Simulation summary

* WAs2 in C2/m, +2% uniaxial strain along [010]: DFT-PBEsol (remark: without LO-TO splitting) top optical phonon 293 cm⁻¹